First-principles data

Pd₄Ni₄Mo (I4/mmm) by PBE => computed energy gap 0.00 eV